Computed values

Q: What does GGA-PBEsol give for In<sub>2</sub>Mg(010) (space group C2/m, monoclinic) (4.3-Å-thick slab)?
A: The surface energy γ is 0.7 J/m^2.

Q: What does PET-MAD-S 1.6 (machine-learned potential) give for PtHfSi<sub>2</sub>(010) (space group Pmc2<sub>1</sub>, orthorhombic) (6.8-Å-thick slab)?
A: The surface energy γ is 2.9 J/m^2.

Task: estimate the PBE+D4 result for a (111) slab of gold (Au) (space group Fm-3m, cubic) (9.4-Å-thick slab).
Answer: surface energy γ 1.2 J/m^2
Experimentally, Au (fcc, Fm-3m) has a mean surface energy of 1.4 J/m² (solid surface tension).

Task: estimate the r²SCAN result for C54-titanium disilicide(001) (6.4-Å-thick slab) (remark: doubtful: it includes the strain energy of another functional's geometry).
Answer: surface energy γ 2.0 J/m^2

Task: estimate the PBE+D3(BJ) result for trigonal tellurium(0001) (space group P3<sub>1</sub>21, trigonal) (9.9-Å-thick slab).
Answer: surface energy γ 0.6 J/m^2

Task: estimate the GGA-PBE result for Ag<sub>2</sub>ScLi<sub>2</sub>(110) (space group C2/m, monoclinic) (10.4-Å-thick slab) (remark: doubtful: it includes the strain energy of another functional's geometry).
Answer: surface energy γ 0.9 J/m^2

Q: What does GGA-PBE give for cubic zirconium nitride(001) (6.8-Å-thick slab) (remark: doubtful: it includes the strain energy of another functional's geometry)?
A: The surface energy γ is 1.3 J/m^2.

Q: What does GGA-PBEsol give for Ta<sub>2</sub>CN(100) (space group Imm2, orthorhombic) (4.5-Å-thick slab)?
A: The surface energy γ is 3.3 J/m^2.

Q: What does PET-OMat-S (machine-learned potential) give for the (110) surface of MnCoNi2 (space group Pmmm) (8.1 Å film) (remark: not the ground state)?
A: The surface energy γ is 2.0 J/m^2.

Task: estimate the PET-OMAD-S (machine-learned potential) result for CV<sub>2</sub>(010) (space group Pbcn, orthorhombic) (8.5-Å-thick slab).
Answer: surface energy γ 3.5 J/m^2

Q: What does GGA-PBEsol give for epsilon-iron monosilicide(001) (4.4-Å-thick slab) (remark: doubtful)?
A: The surface energy γ is 2.7 J/m^2.

Task: estimate the PW91 result for ordered InP<sub>0.5</sub>As<sub>0.5</sub>(11-20) (space group R3m, rhombohedral) (8.6-Å-thick slab) (remark: doubtful: it includes the strain energy of another functional's geometry).
Answer: surface energy γ 0.5 J/m^2